Calculated properties

Crystal; Case; Method; Remark; E_seg relative to the same defect in bulk MoSi2 (negative = bound) [eV]
diffusion of the interstitial O along the coincidence interface of tetragonal MoSi2(110) with TiN(001); 6:12 coincidence cell, rotation angle 1.7°, TiN strained by 2.7% and -3.8%; PBEsol; "the same calculation in r2SCAN missed its lab check; an idealized interface"; -3.16
diffusion of the interstitial F along the (112)[1-10] symmetric tilt grain boundary in C11b MoSi2; -; r²SCAN; "not checked against measurements; some host atoms leave their sites in the lowest form; not relaxed in its magnetic state"; -3.07